First-principles data

crystal & symmetry & system & functional & remark & result \\
\hline
an isolated pair of neutral Si and Cr atoms & - & lowest electronic state found, relative to the separate atoms & scalar-relativistic LDA & not checked against measurements & E$_{int}$ at R = 0.15 Å 11443.8 eV; E$_{int}$ at R = 0.2 Å 6539.8 eV; E$_{int}$ at R = 0.25 Å 4159.8 eV; E$_{int}$ at R = 0.3 Å 2795.4 eV; E$_{int}$ at R = 0.35 Å 1892.0 eV; E$_{int}$ at R = 0.4 Å 1319.6 eV \\
hydrolysis of the Si–Ge bond in the SiGe cluster model SiH(GeH$_3$)(OH)-GeH$_3$ by H2O in aqueous solution & - & in neat water with 3 additional explicit waters, direct route without adduct formation & PBE0-D3(BJ)/SMD//B3LYP-D4 & this method missed its lab check & ΔG$_{RC}$ relative to isolated reactants (T = 25 °C) 7.3 kJ/mol; free energy of TS1 with respect to the isolated reactants at 25 °C (Si–O bond forming, Si–Ge bond breaking, hydrogen transfer) 81.9 kJ/mol; free energy at 25 °C of the bond-cleaved intermediate with a new group on the centre, relative to the isolated reactants 64.6 kJ/mol; Gibbs energy ΔG of the post-reactive complex relative to the reactants at infinite separation (25 °C) -55.1 kJ/mol \\
reaction Ru(cymene)* → Ru* + cymene* on Ru(0001) & - & cymene: p-cymene & harmonic transition-state theory on rev-vdW-DF2 & this method missed its lab check on barriers; the saddle has no imaginary mode on a rigid slab & log10 of the forward rate coefficient in s⁻¹ at 200 °C 5.0; log10 of the forward rate coefficient in s⁻¹ at 300 °C 6.1; log10 of the forward rate coefficient in s⁻¹ at 400 °C 7.0; log10 of the reverse rate coefficient in s⁻¹ per surface site at 300 °C, for unit coverages of the reacting species 3.7 \\
gaseous Sn(allyl)Cl3 & - & name: (allyl)trichlorotin & ωB97M-V//ωB97X-D3(BJ) & not checked against measurements; spin-contaminated; not a one-electron transition, so may not be a spectrum's first strong band & vertical electron detachment energy of the weakly bound anionic fragment complex 4.57 eV \\
the gas-phase dissociative ionization e⁻ + SnMeF3 → SnF3⁺ + CH3 + 2 e⁻ & - & - & CCSD(T)//ωB97X-D3(BJ) & not checked against measurements & thermochemical threshold E$_{th}$(0 K) 13.22 eV \\
atomic F adsorbed on Si(111), with one CH3 on each top Si atom & - & coverage 0.87 per nm² & HSE06-D3//r²SCAN+rVV10 & not checked against measurements; a bond of the surface opens & binding energy to the surface (negative if bound) -2.69 eV; E$_{ads}$ (vs. ½ F$_2$) -1.92 eV \\
freestanding (110)-oriented HfO$_2$ thin film 8 cation layers thick, cut from the ferroelectric orthorhombic Pca2_1 phase & - & polar along c, each face carrying 5 H$_2$O per 36 Å² surface cell & PBEsol on r²SCAN+rVV10 geometries & not checked against measurements & energy with respect to the bulk monoclinic (P21/c) phase and isolated H$_2$O at 0 K -226.5 meV per cation; energy of the parent bulk crystal relative to the bulk monoclinic (P21/c) phase 60.0 meV per cation \\
an O vacancy near the interface of amorphous SiO2 on amorphous InGaZnO4 & - & 6.4 Å into the amorphous InGaZnO4 from interface 1, at a site bonded to 1 Ga + 1 In + 1 Zn, Fermi level at the VBM of amorphous InGaZnO4, against O2 molecules & r²SCAN & one site in one model; not checked against measurements & formation energy of the +1 charge state 2.57 eV; formation energy of the 0 charge state 3.88 eV \\
α-cristobalite SiO2(101) with 4.9 single silanols per nm² & - & band of the O-H stretch of weakly hydrogen-bonded OH bonded to Si (one mode per cell) at the reacting site after the step Mo(CO)6 → Mo(CO)5* + CO, 1.6 nm² cell & rev-vdW-DF2 & the product may have lower forms & mean bond length ⟨r⟩ of the stretching bonds 0.973 angstrom \\
monoclinic zirconia & #14 & V$_{\mathrm{O}}$-V$_{\mathrm{O}}$ complex, charge +1, spin 1/2, on the O site with 4 Zr at a mean 2.21 Å and the O site with 3 Zr at a mean 2.09 Å, about C1 symmetry, nucleus: Zr with 6 O at 2.03 to 2.26 Å, with the most spin & PBEsol on HSE06 geometries & not checked against measurements & quadrupolar coupling constant of ⁹¹Zr -54.1 MHz \\
gaseous cyclo[CH2CH2CH2CH2CH2CH2CH2CH2] & - & 10 Pa diluted in 100 Pa N$_2$ & unimolecular rate theory on PBE0-D3(BJ) & the same calculation in ωB97M-V missed its lab check on main-group rates; faster routes may be missing & lg(k$_{upper}$ / s⁻¹) at 100 °C, one-step unimolecular decomposition, sum over channels -35.0; lg(k$_{upper}$ / s⁻¹) at 200 °C, one-step unimolecular decomposition, sum over channels -23.9; lg(k$_{upper}$ / s⁻¹) at 300 °C, one-step unimolecular decomposition, sum over channels -16.6; lg(k$_{upper}$ / s⁻¹) at 400 °C, one-step unimolecular decomposition, sum over channels -11.5; temperature giving an upper bound of 0.01 s⁻¹ on the total first-order rate constant for one-step unimolecular decomposition 720 °C \\
ZrTiTe4 & P2/m & r2SCAN structure, axes b < c < a & r²SCAN + spin-orbit coupling + Boltzmann transport with a constant mean free path & not checked against measurements; without dispersion, so weakly bound layers or chains may lie too far apart & relative resistivity change in a transverse magnetic field (orbital effect, averaged over three axes, B times mean free path of 100 T nm) 3.6 %; relative resistivity change in a transverse magnetic field (orbital effect, averaged over three axes, B times mean free path of 1000 T nm) 98 %; orbital Δρ$_∥$/ρ$_0$ averaged over three axes at Bℓ = 100 T·nm 1.2 %; orbital Δρ$_∥$/ρ$_0$ averaged over three axes at Bℓ = 1000 T·nm 19 % \\
SiH$_3$N(CH$_3$)$_2$ adsorbed on the Si-terminated (111) face of CoSi$_2$ after preadsorption of 3.6 N(CH$_3$)$_2$ species per nm² & - & 1.12 nm² of surface per periodic cell & rev-vdW-DF2 & - & q$_{ads}$ (Bader) -0.02 e; ΔΦ (after minus before adsorption) 0.22 eV; highest harmonic wavenumber of the adsorbate 2992 cm^-1 \\
BN & F-43m & C on B's site, charge -1, C relaxed off the site & r²SCAN & - & minimum carbon–nitrogen separation within the combined coordination environment of C and its starting site 1.48 angstrom; stretching constant k(C–N) for the nearest N among atoms neighboring C or its starting site 16.8 eV/Å²; d(C–N) for the 2nd–3rd closest N neighboring C or its starting site 1.49 angstrom; spring constant for stretching between carbon and each of the 2nd through 3rd closest nitrogen atoms adjacent to it or to its initial position 14.0 eV/Å²; minimum carbon–boron separation within the combined coordination environment of C and its starting site 1.61 angstrom; stretching constant k(C–B) for the nearest B among atoms neighboring C or its starting site 11.4 eV/Å² \\
silicon dangling bond with two Si neighbors and one O neighbor, near the interface between Si(001) and SiO$_2$ & - & 1.3 Å from interface 1 into Si, Fermi energy at the Si VBM, chemical potential from H$_2$ molecules & HISS & one site in one model; not checked against measurements & E$_f$ from the H-passivated site, q = +1 1.04 eV; E$_f$ from the H-passivated site, q = 0 1.44 eV; E$_f$ from the H-passivated site, q = -1 3.01 eV \\
corundum-type gallium oxide & - & Ge$_{\mathrm{Ga}}$ defect, direction-averaged, defect charge +1, carrier-phonon scattering not included & r²SCAN + T-matrix and Boltzmann transport & this method missed its lab check on dopants that give free carriers; the defect's scattering is probably a little low & defect concentration at which κ$_{latt}$(300 K) is 10% below its defect-free value 7.3e+20 cm^-3 \\
gas-phase transition state leading from MoCl$_5$ + Si(OCH$_3$)(OSiH$_3$)$_3$ to Mo(CH$_3$O)Cl$_4$ + SiCl(OSiH$_3$)$_3$ & - & doublet path; second reactant: a molecular model of a methoxy group; surface modeled: silica & ωB97X-D3(BJ) & - & length of the breaking Mo–Cl bond 2.48 angstrom; Mayer bond order of the breaking Mo–Cl bond 0.61; length of the breaking Si–O bond 1.88 angstrom; Mayer bond order of the breaking Si–O bond 0.59; Mo-O distance (forming bond) 1.98 angstrom; Mayer bond order between the bond-forming Mo and O atoms 0.56 \\
orthorhombic (Pca2_1) Hf$_{0.5}$Zr$_{0.5}$O$_2$(001) ferroelectric capacitor with W(110) electrodes at zero bias & - & 8 cation planes thick, ordered alloy, bcc W strained to fit the film, abrupt single-domain model, polarization counted from cubic fluorite, with Nb in place of all the outermost cations and 1/2 O added for each outermost cation at its top interface, polarized toward the top interface, at the interface that the polarization points away from & r²SCAN+rVV10 & not checked against measurements & density of atomic contacts across the interface between film-side O and electrode-side W 18.9 per nm²; smallest interatomic separation between film-side O and electrode-side W 2.07 angstrom; mean contact distance between the film's oxygen and the electrode's tungsten atoms 2.18 angstrom; density of atomic contacts across the interface between film-side Zr and electrode-side W 13.9 per nm²; smallest interatomic separation between film-side Zr and electrode-side W 2.94 angstrom; mean contact distance between the film's zirconium and the electrode's tungsten atoms 3.41 angstrom \\
bare (110) face of tungsten & - & reaction Hf(NMe2)4 → C8H23HfN4* + H* (by C-H scission; Hf(NMe2)4 = tetrakis(dimethylamido)hafnium) at a full inhibitor layer of trimethoxy(propyl)silane (bound by Si(nPr)(OMe)3 → SiC5H13O2* + CH2O* + ½ H2; 2.0 per nm²), cell footprint 1.48 nm² & r²SCAN+rVV10 & an unconfirmed saddle; the inhibitors move aside, over an unknown barrier & reacting C···H separation at the transition state 1.59 angstrom; reacting H···W separation at the transition state 1.83 angstrom; reacting C···W separation at the transition state 2.54 angstrom \\
cubic gallium arsenide & #216 & under uniaxial strain perpendicular to (111), in-plane lattice parameters fixed & GGA-PBEsol & past the first instability in r2SCAN & true stress at 15% elongation 12.5 GPa; true stress at 18% elongation 12.1 GPa \\
monoclinic CaPtSi & #14 & structure optimized with r2SCAN, axes chosen so that c > a > b & LAK + Boltzmann transport with a constant mean free path & the same calculation in r2SCAN missed its lab check; a component's sign depends on the scattering that is assumed & direction-averaged ordinary low-field Hall coefficient R$_H$ at 295 K (negative for electrons) 2.77 ×10⁻¹⁰ m³/C \\
C$_2$H$_4$ adsorbate on Mo$_3$Si(110), Si-terminated & - & - & rev-vdW-DF2 & this method missed its lab check on binding energies & free energy of adsorption with harmonic vibrational contributions at 200 °C and 10 Pa 0.41 eV; free energy of adsorption with harmonic vibrational contributions at 300 °C and 10 Pa 0.66 eV; free energy of adsorption with harmonic vibrational contributions at 400 °C and 10 Pa 0.90 eV \\
I in place of one Si atom 0.3 Å below the Si-terminated C49-TiSi2(021) surface & - & axes a < c < b, I relaxes off the site & BEEF-vdW on rescaled rev-vdW-DF2 geometries & the same calculation in rev-vdW-DF2 missed its lab check on pure metals; the real surface would probably be partly covered by its own adatoms & formation energy of substitutional I on the Si site relative to HI(g) − 1/2 H$_2$(g) and Si(s) -1.05 eV; energy of segregation from the corresponding site 5.1 Å deep to this site (negative if favorable) -4.49 eV \\
Sc-site Cl at the commensurate Al$_3$Sc(111)/TaN(0001) heterointerface, with TaN in the WC structure type and N-terminated & - & most open Sc site substituted (one solute per 0.87 nm²), 1:4 commensurate cells, misorientation 0°, TaN strains -1.6% and -1.6% & r²SCAN & not checked against measurements; an idealized interface, with no sites tried inside the TaN & bulk-to-segregation-site energy difference for the solute, substitutional in bulk Al$_3$Sc as reference (negative = exothermic segregation) -1.20 eV \\